Crystal	Space group	System	Theory	γ_surf [J/m²]
Zr2N	I41/amd	(001) surface, 11.9 Å film	r2SCAN+rVV10	2.0